DFT results

PBEsol predicts that MnCo5Ga2 [I4/mmm, no. 139] has a formation energy from the elements of -0.11 eV atom⁻¹.